- free-standing (101) slab of tetragonal (P42/nmc) HfO2 with 5 cation layers, bare surfaces, 2 × 1 lateral supercell, indices for lattice parameters 3.6, 3.6 and 5.2 Å: r2SCAN+rVV10 (remark: not checked against measurements) layer-averaged cation Bader charge (cation layer 1 from the surface, mean of top and bottom) 2.67 e, layer-averaged cation Bader charge (cation layer 2 from the surface, mean of top and bottom) 2.68 e, layer-averaged cation Bader charge (cation layer 3 from the surface, mean of top and bottom) 2.68 e
- unsupported (0001) slab of corundum-type α-Al2O3 (space group R-3c) containing 8 cation layers, clean surfaces, biaxial strain ε = +2%, indices of the 4.8 × 4.8 × 13.0 Å bulk cell: r2SCAN+rVV10 (remark: not checked against measurements) layer-averaged cation Bader charge (cation layer 1 from the surface, mean of top and bottom) 2.49 e, layer-averaged cation Bader charge (cation layer 2 from the surface, mean of top and bottom) 2.52 e, layer-averaged cation Bader charge (cation layer 3 from the surface, mean of top and bottom) 2.52 e, layer-averaged cation Bader charge (cation layer 4 from the surface, mean of top and bottom) 2.52 e
- unsupported 3-cation-layer Hf0.5Zr0.5O2 (110) slab cleaved from the monoclinic P21/c phase, layered order with Hf and Zr each on every other plane, no surface passivation: r2SCAN+rVV10 (remark: not checked against measurements; it may have no barrier to the lower form; only metastable) mean cation q_Bader (cation layer 1 from the higher-E_vac face) 2.59 e, mean cation q_Bader (cation layer 2 from the higher-E_vac face) 2.64 e, mean cation q_Bader (cation layer 3 from the higher-E_vac face) 2.58 e
- a free-standing (011) film of 8 cation layers cut from polar orthorhombic (Pca21) ZrO2, polar axis c, 1×2 cell, with 1 × (F⁻ added on the positive face and O replaced by F on the negative face) per 76 Å² cell: r2SCAN+rVV10 (remark: not checked against measurements; it may have no barrier to the lower form; only metastable) average Bader charge per cation in cation layer 1 from the P+ surface 2.63 e, average Bader charge per cation in cation layer 2 from the P+ surface 2.66 e, average Bader charge per cation in cation layer 3 from the P+ surface 2.68 e, average Bader charge per cation in cation layer 4 from the P+ surface 2.68 e, average Bader charge per cation in cation layer 5 from the P+ surface 2.68 e, average Bader charge per cation in cation layer 6 from the P+ surface 2.67 e
- isolated TiO2(112) slab of 6 cation layers cleaved from bulk anatase (I41/amd), 4 H2O(ads) per side per cell, cell area 29 Å²: r2SCAN+rVV10 (remark: not checked against measurements) layer-averaged cation Bader charge (cation layer 1 from the surface, mean of top and bottom) 2.35 e, layer-averaged cation Bader charge (cation layer 2 from the surface, mean of top and bottom) 2.36 e, layer-averaged cation Bader charge (cation layer 3 from the surface, mean of top and bottom) 2.36 e
- a free-standing (100) film of 12 cation layers cut from rock salt (Fm-3m) ZnO, bare: r2SCAN+rVV10 (remark: not checked against measurements) layer-averaged cation Bader charge (cation layer 1 from the surface, mean of top and bottom) 1.30 e, layer-averaged cation Bader charge (cation layer 2 from the surface, mean of top and bottom) 1.31 e, layer-averaged cation Bader charge (cation layer 3 from the surface, mean of top and bottom) 1.32 e, layer-averaged cation Bader charge (cation layer 4 from the surface, mean of top and bottom) 1.32 e, layer-averaged cation Bader charge (cation layer 5 from the surface, mean of top and bottom) 1.32 e, layer-averaged cation Bader charge (cation layer 6 from the surface, mean of top and bottom) 1.32 e